- CdMn2I6 [P-31m]: r2SCAN+U+rVV10 cell volume per atom 35 Å³ per atom
- Bi2FeGaO6 [R3]: HSE06 hybrid DFT cell volume per atom 12 Å³ per atom
- (11-20)-oriented ZnMnS2 surface [P3m1]: r2SCAN+U specific surface energy 0.5 J/m^2
- ScNi2Si3 [I4/mmm]: DFT (PBEsol) D_calc 4.92 g/cm^3, energy relative to competing phases 24 meV atom⁻¹, Fermi-level density of states 0.50 per eV per atom